At the r²SCAN+D3(BJ)-ATM level, MgAcGeBr (R-3m) (at 0.5 GPa) shows a calculated band-gap energy of 1.15 eV.

At the optB88-vdW level, Y2InAl (Amm2) shows a calculated band-gap energy of 0.00 eV.

According to rMGGAC, K₂Mg₂AsP (#99) (1 + 1 superlattice) has a calculated band-gap energy of 2.73 eV.

At the HSE06+D3(BJ) level, AlTe (#166) shows a calculated band-gap energy of 1.27 eV.

At the B1WC level, Ag₂HgGeTe₄ (#82) (-1.5% biaxial strain in the (001) plane) shows a calculated band-gap energy of 0.47 eV.

According to r²SCAN0, SrZrN₂ (#166) (+1.2% biaxial strain in the (0001) plane) has a calculated band-gap energy of 2.13 eV.

According to HSE06, BeHgZn2S4 (I-42m) has a calculated band-gap energy of 2.80 eV.

According to r2SCAN, IrRhCdGa (#216) has a calculated band-gap energy of 0.00 eV.

According to mTASK, ordered InP₀.₂₅Sb₀.₇₅ (#38) (on the lattice of Ga4PSb3) (remark: doubtful: the cells may differ in a second way, such as a distortion that only some of them made, so their differences needn't come from the stated change) has a calculated band-gap energy of 0.72 eV.

According to SCAN+rVV10, AlGeP (P3m1) (on the lattice of AlSiP) has a calculated band-gap energy of 0.80 eV.

At the LDA level, Ca₄BiTe₂Br (#139) (at 2 GPa) shows a calculated band-gap energy of 0.59 eV.

According to HSE06, ScIn2AlN4 (Amm2) (at 15 GPa) has a calculated band-gap energy of 2.72 eV.